When monoclinic Mg1 Pb4 S2 Se4 Sn1 (P2/m) is calculated with PBE (remark: doubtful: the cell and its end members may not have kept one structure), the MgPb4SnS6–MgPb4SnSe6 mixing energy (P2/m endmembers as reference) is 9.575 meV atom⁻¹.